DFT results

With HSE06 with independent particles, we obtain for BaGa2As2 (space group P21/c) (wavelength: 589) an electronic permittivity by independent particles on HSE06's bands of 10.92.

With HSE06 with independent particles, we obtain for neodymium silver telluride (NdAg3Te3) (space group R-3) an electronic permittivity by independent particles on HSE06's bands of 9.14 and an absorption coefficient at 193 nm on HSE06's bands of 119.74 per μm.

Calculations on SrCu2SiSe4 (space group I222) with HSE06 with independent particles yield an electronic permittivity by independent particles on HSE06's bands of 6.22 and an absorption coefficient at 248 nm on HSE06's bands of 72.56 per μm.

With HSE06 with independent particles, we obtain for erbium copper sulfide (ErCu3S3) (space group R-3) an electronic permittivity by independent particles on HSE06's bands of 7.14 and an absorption coefficient at 193 nm on HSE06's bands of 91.01 per μm.

With HSE06 with independent particles, we obtain for cesium lanthanum copper selenide (CsLa2CuSe4) (space group Cmcm) an electronic permittivity by independent particles on HSE06's bands of 5.73 and an absorption coefficient at 248 nm on HSE06's bands of 61.04 per μm.

With HSE06 with independent particles, we obtain for CaMnPF (space group P4/nmm) an electronic permittivity by independent particles on HSE06's bands of 6.58 and an absorption coefficient at 248 nm on HSE06's bands of 67.54 per μm.

With HSE06 with independent particles, we obtain for SrMnAsF (space group P4/nmm) an electronic permittivity by independent particles on HSE06's bands of 6.34 and an absorption coefficient at 248 nm on HSE06's bands of 67.74 per μm.

With HSE06 with independent particles, we obtain for CoSeCl (space group C2/m) an electronic permittivity by independent particles on HSE06's bands of 7.25 and an absorption coefficient at 193 nm on HSE06's bands of 51.72 per μm.

Calculations on silver zinc indium telluride (AgZn2InTe4) (space group I-42m) with HSE06 with independent particles yield an electronic permittivity by independent particles on HSE06's bands of 7.56 and an absorption coefficient at 248 nm on HSE06's bands of 97.34 per μm.

Calculations on calcium indium phosphide (CaIn2P2) (space group P6_3/mmc) with HSE06 with independent particles yield an electronic permittivity by independent particles on HSE06's bands of 9.24 and an absorption coefficient at 248 nm on HSE06's bands of 137.85 per μm.

Calculations on Ag2CdSiTeSe3 (space group Cm) with HSE06 with independent particles yield an electronic permittivity by independent particles on HSE06's bands of 6.75 and an absorption coefficient at 248 nm on HSE06's bands of 71.48 per μm.

With HSE06 with independent particles, we obtain for Ag3Ga3SiSe8 (space group P-4) (wavelength: 589) an electronic permittivity by independent particles on HSE06's bands of 6.30.

With HSE06 with independent particles, we obtain for copper chromium fluoride (CuCrF6) (space group R-3) an electronic permittivity by independent particles on HSE06's bands of 5.42 and an absorption coefficient at 193 nm on HSE06's bands of 25.61 per μm.

With HSE06 with independent particles, we obtain for copper cadmium gallium telluride (CuCd2GaTe4) (space group I-42m) an electronic permittivity by independent particles on HSE06's bands of 7.79 and an absorption coefficient at 248 nm on HSE06's bands of 94.31 per μm.

Calculations on calcium vanadium oxide (Ca2VO4) (space group Fd-3m) with HSE06 with independent particles yield an electronic permittivity by independent particles on HSE06's bands of 3.58 and an absorption coefficient at 193 nm on HSE06's bands of 28.46 per μm.